DFT results

Rb2CO3 [P21/c]
functional: vdW-DF2
calculated least direct gap: 3.29 eV

rock-salt BaTe [Fm-3m]
functional: LAK
calculated least direct gap: 2.46 eV